Computed values

formula & space group & system & method & remark & result \\
\hline
Ni2Cu3Al & Pm & - & PBE & - & formation energy -0.06 eV/atom \\
ordered W0.5Mo0.5 & Cmmm & biaxially strained by +2% in the (001) plane & PBE & doubtful: the k-mesh, or the interpolation on it, may be too coarse & mean density of states in a window of roughly ±0.2 eV centred on E_F 0.542 states/eV per atom \\
InGaO3 & R-3 & at 16 GPa & GLLB-SC & - & effective mass of electrons 0.27 m_e \\
rock salt LaSb & Fm-3m & biaxially strained by -1% in the (001) plane & vdW-DF2 & - & strain energy 2.665 meV/atom; mean in-plane stress (negative in compression) -1.105 GPa \\
Fe2PtNi & Pmmm & - & r2SCAN & doubtful: it includes the strain energy of another functional's geometry & formation energy -0.20 eV/atom \\
CuNbO3 & R-3c & - & PBE & - & maximum phonon frequency at Γ (simulation cell) 756.2 cm⁻¹ \\
ordered In0.25Ga0.75Te0.25Se0.75 & P3m1 & biaxially strained by +0.75% in the (0001) plane & PBE+D3(BJ) & without LO-TO splitting & maximum zone-center phonon frequency (no LO-TO splitting) 293 cm⁻¹ \\
ordered Hg0.4Zn0.6Se0.2Te0.8 & Imm2 & biaxially strained by -1.5% in the (001) plane & Stillinger-Weber (force field) & - & cell volume per atom 28.9 Å³/atom \\